Simulation summary

At the r²SCAN+rVV10 level, the reaction Si-N + H2 → Si-H + H-N of one molecule with one Si-N bond in a-SiCN:H (21 at.% H, Si46N32C26H28) (one reaction site chosen for its low-lying saddle point, scissile bond 1.87 Å, target Si with a first shell of 3 N and 1 C, leaving N shared by 3 Si at 108° and 133° to the scissile bond) (remark: not checked against measurements; the glass is a bond-switching model; this glass's gap and easiest reactions may be those of defects) shows an energy of the molecular precursor state relative to the gas-phase molecule plus the empty glass of 1.00 eV.
At the r²SCAN on r²SCAN+rVV10 geometries level, the reaction Te-O + H2O → Te-OH + H-O of one molecule with one Te-O bond in amorphous-phase TeO2 (representative scissile bond of 2.02 Å, attacked Te center 4-fold coordinated by O, departing O 2-fold by Te with a bond angle of 119°) (remark: not checked against measurements; a learned potential made the glass) shows an energy of the molecular precursor state relative to the gas-phase molecule plus the empty glass of 0.27 eV.
At the r²SCAN+rVV10 level, the reaction In-O + H2 → In-H + H-O of one molecule with one In-O bond in amorphous In2O3 (at one 2.11 Å bond picked as typical, with the attacked In bonded to 5 O, and the leaving O to 4 In at angles of 99°, 117° and 126° to the bond) (remark: not checked against measurements; a learned potential made the glass; other bonds change too; the search is unsure in glasses with a metal) shows an energy of the molecular precursor state relative to the gas-phase molecule plus the empty glass of 1.36 eV.
At the rev-vdW-DF2 on r²SCAN+rVV10 geometries level, the reaction Si-Si + H2 → Si-H + H-Si of one molecule with one Si-Si bond in Si52N56H16 model of Si-rich a-SiN:H with 13% hydrogen content (single representative site, bond length 2.37 Å, nearest neighbors 1 H, 2 N and 1 Si for the attacked Si and 2 N and 2 Si for the leaving Si, whose other bonds lie at 105°, 115° and 124° to the breaking bond) (remark: not checked against measurements; the glass is a bond-switching model) shows an energy of the molecular precursor state relative to the gas-phase molecule plus the empty glass of 1.67 eV.
According to r²SCAN+rVV10, the reaction Si-O + NH3 → Si-NH2 + H-O of one molecule with one Si-O bond in amorphous TiSi2O6 (at one 1.6 Å bond picked as typical, with the attacked Si bonded to 4 O, and the leaving O to 1 Si and 2 Ti at angles of 100° and 151° to the bond) (remark: not checked against measurements; a learned potential made the glass; other bonds change too; the search is unsure in glasses with a metal; includes a lasting rearrangement of the glass) has an energy of the molecular precursor state relative to the gas-phase molecule plus the empty glass of -0.42 eV.
At the r²SCAN on r²SCAN+rVV10 geometries level, the reaction Ge-O + HCl → Ge-Cl + H-O of one molecule with one Ge-O bond in amorphous-phase GeO2 (single 1.75 Å bond picked for low TS energy, attacked Ge 4-fold coordinated by O, leaving O 2-fold coordinated by Ge, bond angle at that O 119°) (remark: not checked against measurements; a learned potential made the glass) shows an energy of the molecular precursor state relative to the gas-phase molecule plus the empty glass of -0.25 eV.
According to PBE0-D3(BJ) on r²SCAN+rVV10 geometries, the reaction B-O + HBr → B-Br + H-O of one molecule with one B-O bond in BPSG oxide with atomic ratios B/Si = 3/14 and P/Si = 2/14 (simulation cell Si28B6P4O75) (one site chosen for a low-lying TS, bond length 1.37 Å, attacked B neighbors: 3 O, leaving O neighbors: 1 B + 1 Si, B–O–Si angle: 118°) (remark: not checked against measurements; the glass is a bond-switching model) has an energy of the molecular precursor state relative to the gas-phase molecule plus the empty glass of -0.42 eV.
According to r²SCAN on r²SCAN+rVV10 geometries, the reaction Si-O + CH3OH → Si-OCH3 + H-O of one molecule with one Si-O bond in porous methylated silica glass (SiCOH) containing two CH3 groups per three Si (modeled by Si27C18O45H54) (attack at Si bearing 3 O and 1 C, leaving O attached to 2 Si with a bond angle of 138°, at one 1.63 Å bond selected for a low-energy product) (remark: not checked against measurements; the glass is a bond-switching model) has an energy of the molecular precursor state relative to the gas-phase molecule plus the empty glass of -0.23 eV.
According to rev-vdW-DF2 on r²SCAN+rVV10 geometries, the reaction Si-C + HBr → Si-Br + H-C of one molecule with one Si-C bond in a-SiC:H with 42 at.% H (modeled as Si40C44H60) (at one 1.88 Å bond picked as typical, with the attacked Si bonded to 3 C and 1 Si, and the leaving C to 2 H and 2 Si at angles of 101°, 113° and 116° to the bond) (remark: not checked against measurements; the glass is a bond-switching model) has an energy of the molecular precursor state relative to the gas-phase molecule plus the empty glass of 1.64 eV.
At the rev-vdW-DF2 on r²SCAN+rVV10 geometries level, the reaction Ge-Ge + H2S → Ge-SH + H-Ge of one molecule with one Ge-Ge bond in amorphous-phase GeSe (for a typical Ge–Ge bond of 2.72 Å, with 2 Se and 1 Ge neighbors on the attacked atom and 2 Se and 2 Ge on the leaving atom, whose other bonds make angles of 114°, 115° and 127° with this bond) (remark: not checked against measurements; a learned potential made the glass; other bonds change too; includes a lasting rearrangement of the glass) shows an energy of the molecular precursor state relative to the gas-phase molecule plus the empty glass of 0.83 eV.
At the r²SCAN on r²SCAN+rVV10 geometries level, the reaction Si-O + H2 → Si-H + H-O of one molecule with one Si-O bond in amorphous-phase ZrSiO4 (for cleavage of one 1.67 Å bond chosen for its low final-state energy, with attack on Si bound to 4 O and the leaving O bridging 1 Si and 2 Zr at 98° and 105° to the cleaved bond) (remark: not checked against measurements; a learned potential made the glass; the search is unsure in glasses with a metal) shows an energy of the molecular precursor state relative to the gas-phase molecule plus the empty glass of 0.03 eV.
According to rev-vdW-DF2 on r²SCAN+rVV10 geometries, the reaction Se-Se + HCl → Se-Cl + H-Se of one molecule with one Se-Se bond in amorphous GeSe2 (at one 2.35 Å bond picked as typical, with the attacked Se bonded to 1 Se and 1 Ge, and the leaving Se to 1 Se and 1 Ge at an angle of 96° to the bond) (remark: not checked against measurements; a learned potential made the glass) has an energy of the molecular precursor state relative to the gas-phase molecule plus the empty glass of -0.25 eV.
According to rev-vdW-DF2 on r²SCAN+rVV10 geometries, the reaction Sn-O + H2 → Sn-H + H-O of one molecule with one Sn-O bond in amorphous-phase SnO2 (one representative bond, d(Sn–O) = 2.03 Å, forming ∠Sn–O–Sn = 107° and 127°, attacked Sn bound to 6 O, leaving O to 3 Sn) (remark: not checked against measurements; a learned potential made the glass; the search is unsure in glasses with a metal) has an energy of the molecular precursor state relative to the gas-phase molecule plus the empty glass of 0.50 eV.
At the r²SCAN+rVV10 level, the reaction Mg-O + H2 → Mg-H + H-O of one molecule with one Mg-O bond in amorphous-phase MgSiO3 (at one 1.91 Å bond chosen for a low-lying TS, where the attacked Mg has 5 O neighbors and the leaving O has 1 Si and 2 Mg, at 88° and 170° to the bond) (remark: not checked against measurements; a learned potential made the glass; other bonds change too; the search is unsure in glasses with a metal) shows an energy of the molecular precursor state relative to the gas-phase molecule plus the empty glass of -0.11 eV.
At the r²SCAN+rVV10 level, the reaction Si-O + HBr → Si-Br + H-O of one molecule with one Si-O bond in amorphous silicon oxycarbide with 9% C and no H (modelled as Si42C10O64) (at one 1.68 Å bond picked for a low transition state, with the attacked Si bonded to 3 O and 1 C, and the leaving O to 2 Si at an angle of 125° to the bond) (remark: not checked against measurements; the glass is a bond-switching model) shows an energy of the molecular precursor state relative to the gas-phase molecule plus the empty glass of -0.51 eV.
According to r²SCAN+rVV10, the reaction Si-O + NH3 → Si-NH2 + H-O of one molecule with one Si-O bond in amorphous Zn2SiO4 (at one 1.61 Å bond picked as typical, with the attacked Si bonded to 4 O, and the leaving O to 1 Si and 2 Zn at angles of 108° and 143° to the bond) (remark: not checked against measurements; a learned potential made the glass; other bonds change too; the search is unsure in glasses with a metal) has an energy of the molecular precursor state relative to the gas-phase molecule plus the empty glass of 0.11 eV.